We ran HSE on P at the Se position (PSe) in Mg1 Se8 Zn7 (F-43m, cubic) (ordered alloy, 16e site, first shell of 3 Zn and 1 Mg atoms, mean neighbour distance 2.47 Å) and found that its nearest-neighbor P-Zn distance (charge state +1) is 2.34 angstrom, its P displacement from the ideal lattice site, charge state +1 is 0.83 angstrom, its nearest-neighbor P-Zn distance (charge state 0) is 2.33 angstrom and its P displacement from the ideal lattice site, charge state 0 is 0.16 angstrom.